[transition-state theory on RPBE with r2SCAN+rVV10's prefactor] a single Cu adatom on Ru(0001) under 3% of biaxial compression (remark: not checked against measurements): single-path hopping rate in the most favourable direction at 25 °C = 6.5e+10 s⁻¹
[transition-state theory on r2SCAN+rVV10 with PBEsol's prefactor] one Cu ad-atom on Cu(111) covered by 1.0 ML of pseudomorphic Rh (remark: not checked against measurements; the slab's magnetism may be an artefact; the added element's arrangement is assumed; only a scale, as the barrier is under 3 kT): single-path hopping rate in the most favourable direction at 25 °C = 1.8e+11 s⁻¹, single-path hopping rate in the most favourable direction at 100 °C = 2.9e+11 s⁻¹, single-path hopping rate in the most favourable direction at 250 °C = 5.1e+11 s⁻¹, single-path hopping rate in the most favourable direction at 400 °C = 6.9e+11 s⁻¹
[transition-state theory on r2SCAN+rVV10] single Cu adatom on the Mo_0.75Ag_0.25 top layer of Mo(110) (remark: not checked against measurements; the added element's arrangement is assumed): single-path hopping rate in the most favourable direction at 25 °C = 220 s⁻¹, single-path hopping rate in the most favourable direction at 100 °C = 22000 s⁻¹, single-path hopping rate in the most favourable direction at 250 °C = 4.3e+06 s⁻¹, single-path hopping rate in the most favourable direction at 400 °C = 8e+07 s⁻¹
[transition-state theory on PBEsol with r2SCAN+rVV10's prefactor] single Mo adatom on the W_0.75Ta_0.25 top layer of W(110) (remark: not checked against measurements; the added element's arrangement is assumed): single-path hopping rate in the most favourable direction at 25 °C = 1.6e-11 s⁻¹, single-path hopping rate in the most favourable direction at 100 °C = 7.5e-07 s⁻¹, single-path hopping rate in the most favourable direction at 250 °C = 0.16 s⁻¹, single-path hopping rate in the most favourable direction at 400 °C = 140 s⁻¹